Calculated properties

formula	symmetry	system	method	remark	result	lab value
Ca3Fe2O5	Immm, no. 71	-	HSE06	-	ΔEf -2.4 eV atom⁻¹	-
Na3O3Y	Pm-3m, no. 221	-	rSCAN	-	calculated lowest direct bandgap 2.151 eV	-
GeNi2Pt2Si	P4mm, no. 99	-	HSE06	-	calculated band gap 0.0 eV	-
BaCu4Pt	P-6m2, no. 187	-	PET-OMAD-S (machine-learned potential)	-	ΔEf -0.1 eV atom⁻¹	-
Cu2FeNi	P4mm, no. 99	-	TM	doubtful: it includes the strain energy of another functional's geometry	ΔEf 0.0 eV atom⁻¹	-
TaNbCu3Al3	P4mm	-	HSEsol	-	DOS within ~0.2 eV of EF 0.338 states/eV per atom; Hill-averaged shear modulus GH 71.77 GPa; E_Hill 185.7 GPa; second-order elastic constant C11 221.3 GPa; second-order elastic constant C12 124.2 GPa; second-order elastic constant C13 112.1 GPa	-
As3Ga4InP2	R3m, no. 160	at 4 GPa	HSE06	-	lowest q = 0 optical phonon frequency ν_opt (minus sign if imaginary) 42.86 1/cm	-
Ba2SrH3O3Br3	R3	+1% uniaxial strain along [11-20]	r2SCAN+D3(BJ)	-	average electronic part of the relative permittivity 3.026; mean long-wavelength refractive index 1.740	-
Ti2WAl9	Fmmm	-	BEEF-vdW	-	DOS within ~0.4 eV of EF 0.305 states/eV per atom	-
SrZn3	R-3m, no. 166	-	PBEsol	-	lowest q = 0 optical phonon frequency ν_opt (minus sign if imaginary) 57.36 1/cm; phonon-limited basal-plane resistivity at room temperature 12.80 uOhm cm; ρph(300 K) along c 48.08 uOhm cm; electron-phonon coupling constant λ 0.540; conduction-electron mean free path at room temperature 7.459 nm	-
MgPb3S3Se	R3m, no. 160	-	PBEsol	-	calculated lowest direct bandgap 0.491 eV	-
LaMg4Y	F-43m, no. 216	ε_biax = -4.5% in the (110) plane, all other strains zero	PBEsol	-	lowest q = 0 optical phonon frequency ν_opt (minus sign if imaginary) 75.70 1/cm	-
Ge2O6Sn	P-31m, no. 162	-	LDA	-	lowest q = 0 optical phonon frequency ν_opt (minus sign if imaginary) 154.8 1/cm	-
ZnTe (zinc telluride)	P6422, no. 181	-2.4% isotropic strain within the (11-20) plane	r2SCAN	-	calculated lowest direct bandgap 0.935 eV	unstrained ZnTe (F-43m): band gap 2.26 eV (bulk)
zinc-blende beryllium selenide	F-43m, no. 216	[001]–[110] shear strain: +1.12%	DSH	-	calculated lowest direct bandgap 5.818 eV	unstrained BeSe (zincblende, F-43m): smallest direct gap 5.5 eV (direct gap at zone centre)
AsC2SbTa4	P-6m2, no. 187	-	MACE-MPA-0 (machine-learned potential)	-	second-order elastic constant C44 93.74 GPa; Hill-averaged Poisson ratio 0.315; polycrystalline longitudinal elastic wave velocity vl 5.072 km/s; vt (polycrystal) 2.635 km/s; Debye temperature from elastic constants 356.3 K	-
AsNOTh2	P3m1, no. 156	-	PBEsol+SOC	-	calculated band gap 0.7 eV	-
GeTiZr	P-62m, no. 189	-	BLYP	doubtful: it includes the strain energy of another functional's geometry	ΔEf -0.6 eV atom⁻¹	-
Cd2Mn3Ti6Tl	Cmmm, no. 65	-	r2SCAN	-	volume 16 Å³ per atom	-
Be3CdS3Se	Pmm2, no. 25	under uniaxial strain of -1.5% in the [100] direction	TM	-	volume 17 Å³ per atom	-
Ag2CdSeSiTe3	Cm, no. 8	-	LDA	-	ΔEf -0.1 eV atom⁻¹	-
CrCu3Se2Te2	Cmm2, no. 35	-	r2SCAN	-	ΔEf -0.3 eV atom⁻¹	-
Au2LiZn4	R-3m, no. 166	-	LDA	doubtful: it includes the strain energy of another functional's geometry	ΔEf -0.2 eV atom⁻¹	-
Y2Zn	P4/mmm, no. 123	-	PET-MAD-S 1.6 (machine-learned potential)	-	ΔEf -0.3 eV atom⁻¹	-
AlFe2Si2	P-3m1, no. 164	-	OFR2	-	ΔEf -0.3 eV atom⁻¹	-
MgS3TeZn3	P3m1, no. 156	-	PET-MAD-S 1.6 (machine-learned potential)	-	Hill-averaged shear modulus GH 26.70 GPa; E_Hill 69.99 GPa; second-order elastic constant C11 98.44 GPa; second-order elastic constant C12 46.07 GPa; second-order elastic constant C13 37.15 GPa; second-order elastic constant C33 116.7 GPa	-
In3Pd2	P-3m1, no. 164	under uniaxial strain of -1.2% in the [0001] direction	HSE06	doubtful: the k-mesh, or the interpolation on it, may be too coarse; without LO-TO splitting	ω_max(Γ) 198 1/cm	-
NiC2N2S2	P-1	-	rVV10+SOC	-	net magnetization 0.0 μ_B/atom	-
HfZrSnTe6	P312	-	rVV10	-	second-order elastic constant C33 41.08 GPa; second-order elastic constant C44 9.99 GPa; Hill-averaged Poisson ratio 0.319	-
BrH3S	R3m, no. 160	-	HSE06+BSE	-	EB of the lowest-lying direct exciton 0.796 eV; lowest optically allowed excitonic transition energy 4.975 eV; refractive index at 589 nm including excitonic effects 2.192	-
Sn3P4	P-43m	-	LDA	-	ΔEf 0.1 eV atom⁻¹	-
HfN4Ti2Zr	P3m1, no. 156	-	r2SCAN	-	volume 11 Å³ per atom	-